DFT results

the reaction Ru(acac)3* → Ru(CH3C(O)CHC(CH2)O)(acac)2* + H* on Ru(0001) precovered with 5.0 CH3 per nm², 1.59 nm² cell, acac: acetylacetonate by RPBE//rev-vdW-DF2 -> difference in gas-referenced transition-state energy between the covered and clean surfaces (covered − clean) 2.18 eV